substitutional Ru on Ti sites at the (011) twin boundary in C54 TiSi2, 0.88 solute atoms per nm², with a the shortest axis and c the longest
functional: DFT-r2SCAN
remark: not checked against measurements; the solute's site lies off the boundary plane
lowest segregation energy relative to the same kind of site in bulk TiSi2 (negative if bound): 0.09 eV